Simulation summary

Q: What does DFT (PBEsol) give for the (11-20) surface of Ba3Ca [P-6m2] (4.2 Å film) (remark: doubtful: a label or description may not fit the structure that was computed)?
A: The surface energy σ is 0.41 J m-2.

Task: estimate the HSE06 hybrid DFT result for the tetragonal AlMoTi2 (110) surface [P4/mmm, no. 123] (9.1 Å film) (remark: doubtful: it includes the strain energy of another functional's geometry).
Answer: surface energy σ 2.36 J m-2

Task: estimate the r2SCAN meta-GGA result for the hexagonal Al3NiNb2 (10-10) surface [P6_3/mmc, no. 194] (13.3 Å film).
Answer: surface energy σ 2.25 J m-2

Task: estimate the r2SCAN+rVV10 result for the monoclinic AuNiSr3 (010) surface [C2/m, no. 12] (8.2 Å film).
Answer: surface energy σ 0.66 J m-2

Task: estimate the r2SCAN+SOC result for the (100) surface of Sr3As2 [Immm] (6.8 Å film) (remark: doubtful: it includes the strain energy of another functional's geometry).
Answer: surface energy σ 0.81 J m-2

Q: What does r2SCAN meta-GGA give for the (110) surface of BaSrTe2 [P4/mmm] (6.8 Å film)?
A: The surface energy σ is 0.29 J m-2.

Q: What does HSE06 hybrid DFT give for the (11-20) surface of TaTi2SiC4 [P3m1] (8.2 Å film) (remark: doubtful: it includes the strain energy of another functional's geometry)?
A: The surface energy σ is 1.98 J m-2.

Q: What does BEEF-vdW give for the monoclinic CuAg4 (100) surface [C2/m, no. 12] (9.4 Å film) (remark: doubtful: it includes the strain energy of another functional's geometry)?
A: The surface energy σ is 0.94 J m-2.

Q: What does r2SCAN meta-GGA give for the tetragonal Pt5Rh (110) surface [P4/mmm, no. 123] (7.8 Å film)?
A: The surface energy σ is 2.14 J m-2.

Task: estimate the r2SCAN meta-GGA result for the tetragonal RhMoZr6 (100) surface [I4/mmm, no. 139] (9.3 Å film).
Answer: surface energy σ 1.64 J m-2

Task: estimate the MACE-MPA-0 (machine-learned potential) result for the orthorhombic Pd4InSb3 (010) surface [Imm2, no. 44] (11.2 Å film).
Answer: surface energy σ 0.89 J m-2

Q: What does PET-MAD-S 1.6 (machine-learned potential) give for the orthorhombic LiKBr2 (010) surface [Cmcm, no. 63] (21.7 Å film)?
A: The surface energy σ is 0.24 J m-2.